hexagonal Ti3SiC2 (P63/mmc, No. 194), vacancy-assisted vanadium migration, on Si's site, paired with a vacancy of Si | DFT (r2SCAN) | vanadium Bader net charge in the minimum-energy state: 0.06 e | magnetic moment of V in the lowest-energy state: 1.52 μB | defect relaxation volume in the ground state: 4.2 Å³ | minimum V-Ti distance in the ground state: 2.73 angstrom | minimum V-Si distance in the ground state: 2.83 angstrom
interstitially incorporated V in amorphous W4N, relaxed from the largest voids, mean over sites | DFT (r2SCAN) (remark: a learned potential made the glass) | electrons lost by V at the lowest-barrier hop's transition state (Bader analysis): 0.97 e | Bader volume of V at the saddle point of the lowest-barrier hop: 9.8 Å³ | magnetic moment of V at the saddle point of the lowest-barrier hop: 0 μB | distance from V to its nearest atom at the easiest hop's saddle: 1.94 angstrom
lone vanadium atom on a free-standing one-layer 1T-TiS2 membrane with two S vacancies, one in each face and as near each other as possible, where it lands | r2SCAN+rVV10 | Q_B(V): 1.03 e | Hirshfeld moment on V: 2.90 μB | total magnetization: 1.02 μB | r_min(V–S): 2.39 angstrom | r_min(V–Ti): 2.82 angstrom
cubic TiC (Fm-3m, No. 225), migration of the vanadium interstitial | DFT (r2SCAN) | net Bader charge of the V atom in the transition state: 1.09 e | μ(V) at the transition state: 0 μB | defect relaxation volume in the saddle-point configuration: 20.8 Å³ | minimum V-C distance at the transition state: 1.84 angstrom | minimum V-Ti distance at the transition state: 2.01 angstrom
α-cristobalite SiO2 (101) with silanol number α_OH = 4.9 nm⁻² (single silanols), V atom (in ClOV; bonded to O and Cl, and to 2 O of the surface) of the adsorbed product of the step O-VOCl2* + H → O-VOCl* + HCl (earlier: VOCl3 binds at O-H and loses Cl as HCl), coverage 0.61 per nm² | r2SCAN on r2SCAN+rVV10 geometries (remark: the product may have lower forms) | Bader charge on V in the ground state: 1.98 e | ground-state spin moment on the vanadium atom: 0.98 μB
interstitially incorporated V in amorphous Ni50Zr50, relaxed from the largest voids, mean over sites | DFT (r2SCAN) (remark: a learned potential made the glass) | QTAIM charge of V at the equilibrium position: 0.26 e | V Bader volume at the local minimum: 14.5 Å³ | magnetic moment of V at rest (not at a saddle point): 1.80 μB | separation of the vanadium atom from its closest neighbor in the relaxed state: 2.41 angstrom
one V atom on free-standing monolayer h-BN with a Stone-Wales defect, where it lands from below | r2SCAN+rVV10 (remark: the atom heals the defect) | Q_B(V): 0.22 e | Hirshfeld moment on V: 4.44 μB | total magnetization: 5 μB | r_min(V–N): 2.26 angstrom
hexagonal ZrB2 (P6/mmm, No. 191), migration of the vanadium interstitial | DFT (r2SCAN) | vanadium Bader net charge in the minimum-energy state: 0.57 e | magnetic moment of V in the lowest-energy state: 0 μB | defect relaxation volume in the ground state: 21.4 Å³ | minimum V-Zr distance in the ground state: 1.90 angstrom | minimum V-B distance in the ground state: 2.09 angstrom
tetragonal Nb4N3 (I4/mmm, No. 139), substitutional vanadium impurity at the Nb site, the lowest of the inequivalent sites | DFT (r2SCAN) | net Bader charge of vanadium: 1.34 e | μ(V): 1.57 μB | relaxation volume: -2.7 Å³ | shortest vanadium-nitrogen distance: 2.14 angstrom